Simulation summary

1. Mg₃CdPo₄ [P-43m, No. 215]: r²SCAN shifted to the HSE06 gap + spin-orbit coupling absorption coefficient at 589 nm from direct transitions 8.5 per μm, ideal solar cell efficiency η (thickness L = 0.5 μm, direct absorption) 21.7 %
2. Ca₃P₂S₈ [P-3m1, No. 164]: r2SCAN average net Bader charge per Ca atom 1.61 e, average net Bader charge per P atom 1.88 e, average net Bader charge per S atom -1.07 e
3. Mg₂ZrIn₃ [Cmmm, No. 65]: r2SCAN Zr quadrupolar coupling constant CQ (absolute value) 9.66 MHz, maximum zirconium nuclear quadrupole resonance (NQR) frequency 2.72 MHz
4. CaAgGa₂ [Cmcm, No. 63]: r2SCAN stiffness matrix element C11 127 GPa, stiffness matrix element C12 32.8 GPa, stiffness matrix element C13 40.4 GPa, stiffness matrix element C22 121 GPa, stiffness matrix element C23 38.1 GPa, stiffness matrix element C33 110 GPa